* OH adsorbed on amorphous Al2O3 with 7.2 OH per nm², coverage 0.90 per nm², intact: r2SCAN+rVV10 (remark: one small patch, and a learned potential made the glass; the surface is metastable, as it has a lower form; at best metastable, as a reacted form is lower in r2SCAN+rVV10) q_ads (Bader, net) -0.34 e, change in vacuum level on adsorption -0.01 eV, absolute net spin population of the adsorbate from Hirshfeld analysis 0.59 μ_B
* MoH2(ads) on β-Mo2N(001) (Mo/N-term.): rev-vdW-DF2 total net Bader charge summed over the adsorbate atoms -0.48 e, work function change upon adsorption at one adsorbate per 1.08 nm² -0.10 eV, top harmonic vibrational frequency of the adsorbed species 1355 cm⁻¹